Crystal  Symmetry  Case  Theory  Largest eigenvalue of the elastic dipole tensor [eV]
Nb  Im-3m, #229  point defect O_i, supercell with 108 lattice sites  r2SCAN meta-GGA  12.2